Calculated properties

The reaction SiH4(g) + H* → SiH3* + H2(g) (exchange with a surface group; the molecule's Si atom gives one of its own H atoms to the leaving group, and takes the surface's) at a surface Ge atom on H/Ge(110) (in-plane supercell area 1.36 nm²) was studied in RPBE//r2SCAN+rVV10 (remark: not checked against measurements), where its E_ads before reaction (negative = bound) equals 0.07 eV, its ΔE_rxn from the separated reactants to the separated products equals 0.05 eV, its reaction energy ΔE, separated reactants → adsorbed products (before desorption) equals 0.07 eV and its energy of desorption of the gaseous product equals -0.02 eV.
Within r2SCAN+rVV10, HNMe2 adsorbed on bare β-Ga2O3(010) (molecularly adsorbed at 0.73 per nm²) (remark: the surface is metastable, as it has a lower form) is found to have a shortest adsorbate–surface N–Ga distance of 2.01 Å, a shortest H···O hydrogen-bond distance (adsorbate N-H donor) of 2.09 Å, a largest change in carbon-nitrogen bond length on adsorption of 0.027 Å, a largest change in nitrogen-hydrogen bond length on adsorption of 0.017 Å and a largest change in carbon-hydrogen bond length on adsorption of -0.012 Å.
An O atom (bonded to 3 In and 1 Zn; 2.77 Å from the defect) at interstitial H (charge -1; as H on metal; nearest metals In at 1.8 Å, In at 2.0 Å, In at 2.9 Å, In at 2.9 Å and In at 3.0 Å) in amorphous In-Zn-O with In:Zn = 1:1 was studied in HSE06 on r2SCAN geometries (remark: such values missed their lab check; a learned potential made the glass; usually not the lowest form at this charge; the sign means little, as η is near 1), where its ¹⁷O quadrupolar coupling constant C_Q equals 3.11 MHz.
Within ωB97M-V//ωB97X-D3(BJ), the gas-phase dissociation InBr3(PMe3)⁺ (in loosely held pieces) → InBr2(PMe3)⁺ + Br (remark: not checked against measurements) is found to have a 0 K dissociation energy of 0.92 eV.
Shear displacement of 1/2[1-11] across the (110) slip plane in ruthenium aluminide (RuAl) (space group Pm-3m) (in-plane biaxial strain of +2% (positive = tensile)) was studied in RPBE on r2SCAN geometries (remark: not checked against measurements), where its γ_usf with in-plane atomic positions held fixed and relaxation along the plane normal equals 964 mJ/m² and its generalized stacking fault energy (GSFE) at the end of the slip path, relaxed only normal to the fault plane equals 709 mJ/m².
Within r2SCAN+rVV10, the etch step (*Si)2(*SiH)Si(OCH3) + HF(g) → (*Si)2SiF(OCH3) + *SiH2 (HF breaking the Si-Si dimer bond) on Si(100)(2×1) with two H atoms per dimer (one on each Si) (A_cell = 1.18 nm²) (remark: its k-points omit Γ, so the gap may be too wide) is found to have a calculated initial thin-slab band gap including surface states of 1.65 eV, a calculated energy gap Eg of the thin slab with its surface states at the transition state of 1.72 eV and a calculated Eg of the thin slab with adsorbed products, surface states included of 1.71 eV.
an O vacancy with added 2 H near the interface of nitrided SiO2 on the polar faces of 4H-SiC (0.9 Å into the amorphous SiO2 from interface 1, the Si face, (0001), of 4H-SiC against nitrided SiO2) was studied in HSE06 (remark: one site in one model; not checked against measurements), where its passivation energy E_pass vs. H2 molecules at EF = Ev + Eg/2 of 4H-SiC (exothermic if negative) equals -1.13 eV.
the gas-phase reaction Ba(thd)2 → Ba(thd) + thd (thd: 2,2,6,6-tetramethyl-3,5-heptanedionato) was studied in a collision-limit estimate on PBE0-D3(BJ) (remark: not checked against measurements), where its log10 of an upper bound on the high-pressure rate constant in s⁻¹ at 200 °C equals -30.7, its log10 of an upper bound on the high-pressure rate constant in s⁻¹ at 300 °C equals -21.6 and its log10 of an upper bound on the high-pressure rate constant in s⁻¹ at 400 °C equals -15.2.
Within r2SCAN, bcc W Σ3 (111)[1-10] symmetric tilt grain boundary containing F solute (one segregated atom for every 0.70 nm² of boundary) (remark: this method missed its lab check) is found to have a min E_seg vs. substitutional solute in bulk W (E_seg < 0: segregation favored) of -3.06 eV.
gaseous InCl(NH3) (name: amminechloroindium) was studied in ωB97X-D3(BJ), where its zero-point vibrational energy equals 1.032 eV, its smallest harmonic wavenumber equals 63 cm^-1 and its largest harmonic wavenumber equals 3632 cm^-1.
the reaction cyclo[CCCHCHCH]* → CCHCHCHC* on Al/Rh-terminated RhAl(110) was studied in harmonic transition-state theory on r2SCAN+rVV10//rev-vdW-DF2 (remark: the same calculation in rev-vdW-DF2 missed its lab check on barriers), where its log10(kf/s⁻¹) at 200 °C equals 3.3, its log10(kf/s⁻¹) at 300 °C equals 5.0, its log10(kf/s⁻¹) at 400 °C equals 6.2 and its log10 of the reverse rate constant in s⁻¹ at 300 °C equals 7.9.
O interstitial near the amorphous Al2O3/amorphous InGaZnO4 interface (5.3 Å into the amorphous InGaZnO4 from interface 2, bonded to 1 Ga + 1 O + 1 Zn at charge +2, bonded to 1 Ga + 2 In at charge -2) was studied in TASK (remark: one site in one model; one charge is only metastable; the glass itself may hold the carrier; the defect moves or rebonds away from this site; its depth differs with its charge; the same calculation in HSE06 missed its lab check), where its (+2/+1) charge transition level above the VBM of amorphous InGaZnO4 equals -0.21 eV.
the gas-phase dissociative ionization e⁻ + SiMe3(NEt2) → SiMe2(NEt2)⁺ + CH3 + 2 e⁻ was studied in r2SCAN-D4//ωB97X-D3(BJ) (remark: not checked against measurements), where its 0 K thermochemical limit for the reaction equals 8.92 eV.
Within PBEsol on r2SCAN+rVV10 geometries, La in place of Hf at the head-to-tail 90° domain wall on (011) in polar orthorhombic (Pca21) HfO2 (a twin that exchanges b and c, by the operation (a,c,b), charge -1, defect at (0, 0, 0) of the non-polar parent's cell, one defect per 74 Å² of wall) (remark: not checked against measurements; the periodic cell distorts the wall's potential step; the wall slides freely from some places; the wall is held partway through a step, so it depends on the defects' spacing; uncorrected for its images' field, which can attract the wall) is found to have a binding energy of the defect to the domain wall, positive for attraction of 0.155 eV.
Within r2SCAN, Al at the Σ3 (112)[1-10] twin (coherent, symmetric tilt) in bcc Mo (substitutional at Mo site, 2.74 solute atoms/nm²) (remark: the solute's site lies off the boundary plane) is found to have a nearest-neighbour Al–Mo spacing (minimum) of 2.70 Å, an Al solute Bader net charge of 1.01 e and an expansion normal to the boundary relative to the clean boundary of -0.03 Å.
A surface Co atom (bonded to 12 Co; 1.9 Å below the surface's top heavy atom; one of 16 alike) of pristine Co(0001) was studied in r2SCAN ΔSCF on r2SCAN+rVV10 geometries (remark: about the mean of a spin-split line), where its XPS chemical shift of Co 2p3/2 from the substrate component equals 0.06 eV, its initial-state component of the Co 2p3/2 binding energy shift with respect to the substrate line equals 0.04 eV and its final-state (screening) contribution to the Co 2p3/2 binding energy shift from the substrate line equals 0.02 eV.